DFT results

According to DFT (PBEsol), Fe1 Mg1 O2 (I4_1/amd, No. 141) (remark: without LO-TO splitting) has a top zone-centre optical mode of 484 cm^-1.